Computed values

Within r2SCAN+SOC, the (101) surface of YRuSb2 (space group P4/nmm) (11.8 Å film) is found to have a density of states within about 0.2 eV of the Fermi level of 0.379 states/eV per atom.
Within DFT-HSE06, Nb<sub>12</sub>Cu<sub>3</sub>Pb (space group No. 202) is found to have an energy of formation of 0.1 eV per atom.